compound & symmetry & case & functional & remark & result \\
\hline
Pt2Si & I4/mmm & stoichiometric crystal & r²SCAN + transition-state theory with r²SCAN vibrations & this method missed its lab check on diffusion in compounds; a lower path may exist & diffusion activation energy Q in the c direction at 300 °C for net transport of entire formula units (not tracer diffusion) 3.71 eV; lg(D_∥c/(cm²/s)) for net, non-tracer transport of complete formula units, T = 100 °C -50.3; lg(D_∥c/(cm²/s)) for net, non-tracer transport of complete formula units, T = 300 °C -32.8; lg(D_∥c/(cm²/s)) for net, non-tracer transport of complete formula units, T = 400 °C -28.0; frequency factor D_0 for net mass transport of complete formula units along [001], not tracer diffusion 0.6 cm²/s; ΔV* of the net-transport diffusivity of whole formula units (not tracer), along c 0.84 atomic volumes \\
Al2Pt & #225 & 0.2 atomic percent excess aluminum & RPBE + transition-state theory with r²SCAN vibrations & the same calculation in r2SCAN missed its lab check on diffusion in compounds; a lower path may exist & E_a of the formula-unit net-transport diffusivity (not tracer) at 300 °C 2.91 eV; common logarithm of the net-transport formula-unit diffusivity (not a tracer diffusivity) in cm²/s at 100 °C -43.2; common logarithm of the net-transport formula-unit diffusivity (not a tracer diffusivity) in cm²/s at 300 °C -29.3; common logarithm of the net-transport formula-unit diffusivity (not a tracer diffusivity) in cm²/s at 400 °C -25.5 \\
MoAl5 & #167 & 0.2 atomic percent excess molybdenum & PBEsol + transition-state theory with r²SCAN vibrations & the same calculation in r2SCAN missed its lab check on diffusion in compounds; a lower path may exist & diffusion activation energy Q in the c direction at 300 °C for net transport of entire formula units (not tracer diffusion) 2.65 eV; lg(D_∥c/(cm²/s)) for net, non-tracer transport of complete formula units, T = 100 °C -38.5; lg(D_∥c/(cm²/s)) for net, non-tracer transport of complete formula units, T = 300 °C -26.0; lg(D_∥c/(cm²/s)) for net, non-tracer transport of complete formula units, T = 400 °C -22.6 \\
YAl2 & #227 & 0.2 atomic percent excess aluminum & PBEsol + transition-state theory with r²SCAN vibrations & the same calculation in r2SCAN missed its lab check on diffusion in compounds; a lower path may exist & E_a of the formula-unit net-transport diffusivity (not tracer) at 300 °C 2.85 eV; common logarithm of the net-transport formula-unit diffusivity (not a tracer diffusivity) in cm²/s at 100 °C -37.0; common logarithm of the net-transport formula-unit diffusivity (not a tracer diffusivity) in cm²/s at 300 °C -25.9; common logarithm of the net-transport formula-unit diffusivity (not a tracer diffusivity) in cm²/s at 400 °C -22.0 \\
TaSi2 & #180 & 0.2 atomic percent excess tantalum & RPBE + transition-state theory with r²SCAN vibrations & the same calculation in r2SCAN missed its lab check on diffusion in compounds; a lower path may exist & E_a of the formula-unit net-transport diffusivity (not tracer) at 300 °C, ⊥ c 2.23 eV; log10 of the mass-transport (not tracer) diffusion coefficient of whole formula units in cm²/s at 100 °C in the basal plane -33.9; log10 of the mass-transport (not tracer) diffusion coefficient of whole formula units in cm²/s at 300 °C in the basal plane -23.4; log10 of the mass-transport (not tracer) diffusion coefficient of whole formula units in cm²/s at 400 °C in the basal plane -20.5 \\
AlRh & #221 & 0.2 atomic percent excess rhodium & PBEsol + transition-state theory with r²SCAN vibrations & the same calculation in r2SCAN missed its lab check on diffusion in compounds; a lower path may exist & E_a of the formula-unit net-transport diffusivity (not tracer) at 300 °C 2.54 eV; common logarithm of the net-transport formula-unit diffusivity (not a tracer diffusivity) in cm²/s at 100 °C -37.9; common logarithm of the net-transport formula-unit diffusivity (not a tracer diffusivity) in cm²/s at 300 °C -25.7; common logarithm of the net-transport formula-unit diffusivity (not a tracer diffusivity) in cm²/s at 400 °C -22.4 \\
YSi & #63 & 0.2 atomic percent excess yttrium & PBEsol + transition-state theory with r²SCAN vibrations & the same calculation in r2SCAN missed its lab check on diffusion in compounds; a lower path may exist & E_a(D_f.u., ∥ a, 300 °C) for net transport of whole formula units, non-tracer 4.73 eV; common logarithm of the a-axis net-transport diffusivity (not the tracer value) of whole formula units in cm²/s at 100 °C -64.9; common logarithm of the a-axis net-transport diffusivity (not the tracer value) of whole formula units in cm²/s at 300 °C -42.7; common logarithm of the a-axis net-transport diffusivity (not the tracer value) of whole formula units in cm²/s at 400 °C -36.5 \\
AlCu & #12 & Al-rich by 0.2 at.%, β = 125° & r²SCAN + transition-state theory with r²SCAN vibrations & this method missed its lab check on diffusion in compounds; leaves out a mechanism that could be faster; a lower path may exist & activation energy for net-transport (non-tracer) diffusion of whole formula units along the b axis at 300 °C 1.62 eV; log10 of the mass-transport (not tracer) diffusion coefficient of whole formula units in cm²/s at 100 °C along the b axis -24.4; log10 of the mass-transport (not tracer) diffusion coefficient of whole formula units in cm²/s at 300 °C along the b axis -16.8; log10 of the mass-transport (not tracer) diffusion coefficient of whole formula units in cm²/s at 400 °C along the b axis -14.6; Arrhenius prefactor for net mass transport of formula units along [010], non-tracer diffusivity 0.003 cm²/s; ΔV* of the net-transport diffusivity of whole formula units (not tracer), along b 0.51 atomic volumes \\
RhSi & #62 & 0.2 atomic percent excess rhodium & PBEsol + transition-state theory with r²SCAN vibrations & the same calculation in r2SCAN missed its lab check on diffusion in compounds; a lower path may exist & activation energy for net-transport (non-tracer) diffusion of whole formula units along the b axis at 300 °C 1.62 eV; log10 of the mass-transport (not tracer) diffusion coefficient of whole formula units in cm²/s at 100 °C along the b axis -26.3; log10 of the mass-transport (not tracer) diffusion coefficient of whole formula units in cm²/s at 300 °C along the b axis -18.6; log10 of the mass-transport (not tracer) diffusion coefficient of whole formula units in cm²/s at 400 °C along the b axis -16.5 \\
ScSi & #63 & 0.2 atomic percent excess silicon & RPBE + transition-state theory with r²SCAN vibrations & the same calculation in r2SCAN missed its lab check on diffusion in compounds; a lower path may exist & diffusion activation energy Q in the c direction at 300 °C for net transport of entire formula units (not tracer diffusion) 2.72 eV; lg(D_∥c/(cm²/s)) for net, non-tracer transport of complete formula units, T = 100 °C -39.9; lg(D_∥c/(cm²/s)) for net, non-tracer transport of complete formula units, T = 300 °C -27.1; lg(D_∥c/(cm²/s)) for net, non-tracer transport of complete formula units, T = 400 °C -23.5 \\
ZrSi & #63 & 0.2 atomic percent excess zirconium & PBEsol + transition-state theory with r²SCAN vibrations & the same calculation in r2SCAN missed its lab check on diffusion in compounds; a lower path may exist & diffusion activation energy Q in the c direction at 300 °C for net transport of entire formula units (not tracer diffusion) 2.53 eV; lg(D_∥c/(cm²/s)) for net, non-tracer transport of complete formula units, T = 100 °C -37.7; lg(D_∥c/(cm²/s)) for net, non-tracer transport of complete formula units, T = 300 °C -25.7; lg(D_∥c/(cm²/s)) for net, non-tracer transport of complete formula units, T = 400 °C -22.4 \\
NbAl3 & #139 & D0_22 structure, 0.2 at.% excess Nb & RPBE + transition-state theory with r²SCAN vibrations & the same calculation in r2SCAN missed its lab check on diffusion in compounds; leaves out a mechanism that could be faster; a lower path may exist & E_a of the formula-unit net-transport diffusivity (not tracer) at 300 °C, ⊥ c 2.32 eV; log10 of the mass-transport (not tracer) diffusion coefficient of whole formula units in cm²/s at 100 °C in the basal plane -34.9; log10 of the mass-transport (not tracer) diffusion coefficient of whole formula units in cm²/s at 300 °C in the basal plane -23.9; log10 of the mass-transport (not tracer) diffusion coefficient of whole formula units in cm²/s at 400 °C in the basal plane -20.9 \\